Simulation summary

| Crystal | Functional | Remark | Thermochemical threshold energy at 0 K [eV] |
|---|---|---|---|
| the gas-phase dissociative ionization e⁻ + ReOBr → ReBr⁺ + O + 2 e⁻ | ωB97M-V//ωB97X-D3(BJ) | not checked against measurements; includes a large, rough spin-orbit shift | 14.35 |